Crystal, Symmetry, Functional, Remark, Result, expt.
K2TeSe2, "Immm, No. 71", HSE06, -, computed direct band gap 1.20 eV, -
LiZr3N4, "Pm-3m, No. 221", r2SCAN, -, net spin moment 0.00 μB/atom, -
K2TeI4, "P4/mmm, No. 123", "an independent-particle absorption spectrum (r2SCAN, shifted to HSE06's gap)", "by direct transitions alone, 1.62 eV above the indirect gap", photon energy at α = 1 × 10⁴ cm⁻¹ 3.24 eV, -
RaTl2Bi2Se2, "R-3m, No. 166", r2SCAN+rVV10, -, crystal density 8.19 g/cc; ΔE vs. competing phases 27 meV atom⁻¹; crystal binding energy relative to isolated atoms 3.21 eV atom⁻¹; DOS at EF 0.01 per eV per atom, -
ThRhP, "P6_3/mmc, No. 194", r2SCAN, -, crystal density 10.27 g/cc; ΔE vs. competing phases -41 meV atom⁻¹; crystal binding energy relative to isolated atoms 6.36 eV atom⁻¹; DOS at EF 0.36 per eV per atom, -
cubic CaF2, -, HSE06, -, computed bandgap 9.35 eV, "band gap 12.2 eV (fluorite, low temperature)"
K3Na5PbO6, Pnma, r2SCAN, -, computed bandgap 0.57 eV, -
β-PdCu, -, r2SCAN, -, r2SCAN resistivity of a square wire of width 8 nm at 300 K 21.6 uOhm cm, -
BaLaPd2P2, "P2_1, No. 4", r2SCAN, -, Fermi velocity (RMS average) 2.81 10⁵ m/s, -
Li2ZnIn2, "R-3m, No. 166", r2SCAN, -, mean atomic volume 18.8 Å³/atom, -
Ta3AlC2, P63/mmc, linear response in PBEsol, -, λe-ph 0.08, -
Cs3Pb2I2Br5, I4/mmm, r2SCAN+rVV10, -, computed derivative of the energy gap with respect to ln V 1.20 eV; bandgap shift per unit pressure -72.2 meV per GPa; computed dE_g^dir/d ln V 1.20 eV, -
Ga5P3Se2S, "Pmm2, No. 25", HSE06, -, computed direct band gap 2.39 eV; crystal density 4.30 g/cc; ΔE vs. competing phases 8 meV atom⁻¹, -
PdAuTe4, "P2/m, No. 10", r2SCAN+rVV10, -, computed bandgap 0.00 eV, -
Pb(N3)Br, Pnma, r2SCAN, -, crystal density 5.73 g/cc; ΔE vs. competing phases 303 meV atom⁻¹; crystal binding energy relative to isolated atoms 3.73 eV atom⁻¹, -
K2MgF4, I4/mmm, r2SCAN, -, ε∞ 1.96; min. optical phonon freq. 117 cm⁻¹; highest phonon frequency at Γ with the non-analytical term correction 552 cm⁻¹; total width of the hyperbolic bands 239 cm⁻¹; lowest IR-active phonon frequency 148 cm⁻¹, -
TiO2(B), "C2/m, No. 12", r2SCAN, -, static dielectric constant ε0 30.0, "TiO2 (rutile, P42/mnm): static permittivity 173 (single crystal, along the principal crystal axis)"
KAuTe, "P6_3/mmc, No. 194", r2SCAN+rVV10, -, crystal density 6.64 g/cc; crystal binding energy relative to isolated atoms 3.14 eV atom⁻¹; DOS at EF 0.019 per eV per atom, -
Ba3Au2Sc2O5, I4/mmm, r2SCAN, -, net spin moment 0.00 μB/atom, -
LiAl(TeO3)2, P3m1, HSE06, -, computed direct band gap 5.63 eV, -
ZrMoTe4, P2/m, r2SCAN+rVV10, -, site magnetic moment (max.) 1.67 μ_B; saturation magnetisation μ_0M_s 0.00 T; magnitude of the spin polarization at the Fermi level 0.0 %; energy change from FM to the most stable non-FM ordering -37 meV per magnetic atom, -
Na2BeF4, "Pnma, No. 62", r2SCAN+rVV10, -, crystal density 2.71 g/cc; ΔE vs. competing phases 7 meV atom⁻¹; crystal binding energy relative to isolated atoms 4.65 eV atom⁻¹, "density 2.47 g/cm³ (orthorhombic, 298 K)"
Th4Si3As, "Pm-3m, No. 221", r2SCAN, -, room-temperature resistivity 31.3 uOhm cm, -
ZrSeS, "P3m1, No. 156", DD-RSH-CAM with spin-orbit coupling, -, computed bandgap 0.96 eV, "ZrSeS (P-3m1): band gap 1.46 eV (single crystal, n-type, approximate)"